Simulation summary

scalar-relativistic ωB97M-V predicts that the indium–tantalum neutral-atom pair in isolation (lowest electronic state found, relative to the separated-atom limit) (remark: not checked against measurements) has an interaction energy (0.4 Å apart) of 7962.3 eV, an interaction energy (0.45 Å apart) of 5485.6 eV, an interaction energy (0.5 Å apart) of 3884.7 eV, an interaction energy (0.6 Å apart) of 2104.0 eV, an interaction energy (0.7 Å apart) of 1204.6 eV and an interaction energy (0.8 Å apart) of 706.6 eV. scalar-relativistic LDA gives the beryllium–cobalt neutral-atom pair in isolation (lowest electronic state found, relative to the separated-atom limit) (remark: not checked against measurements) an interaction energy (1.4 Å apart) of -0.685 eV, an interaction energy (1.5 Å apart) of -1.588 eV and an interaction energy (1.6 Å apart) of -2.087 eV. scalar-relativistic ωB97M-V gives the lithium–gold neutral-atom pair in isolation (lowest electronic state found, relative to the separated-atom limit) (remark: not checked against measurements) an interaction energy (1.5 Å apart) of 1.800 eV, an interaction energy (1.6 Å apart) of 0.218 eV and an interaction energy (1.8 Å apart) of -1.617 eV. scalar-relativistic Hartree-Fock predicts that the antimony–platinum neutral-atom pair in isolation (lowest electronic state found, relative to the separated-atom limit) (remark: not checked against measurements; lacks spin-orbit coupling, which matters here) has an interaction energy (1.2 Å apart) of 138.2 eV, an interaction energy (1.3 Å apart) of 89.33 eV, an interaction energy (1.4 Å apart) of 57.60 eV, an interaction energy (1.5 Å apart) of 36.92 eV, an interaction energy (1.6 Å apart) of 23.31 eV and an interaction energy (1.8 Å apart) of 8.575 eV.